Simulation summary

Sc3SeS2 (Immm), (001)-oriented surface, 16.7 Å film | MS-B86bl | N(E) within ~0.2 eV of E_F 0.615 states/eV per atom
Y3MnAl3Si2 (P-62m), (10-10)-oriented surface, 17.7 Å film | r2SCAN meta-GGA (remark: not the ground state) | N(E) within ~0.2 eV of E_F 0.415 states/eV per atom | spin polarization around the Fermi energy -34.20 % | maximum local spin moment 3.044 μ_B
Pd4AuZn5 (P4/mmm) | HSE06 hybrid DFT | N(E) within ~0.2 eV of E_F 0.207 states/eV per atom
Hf2ZnC (Cmcm), (001)-oriented surface, 4.5 Å film | HSE06 hybrid DFT | N(E) within ~0.2 eV of E_F 0.423 states/eV per atom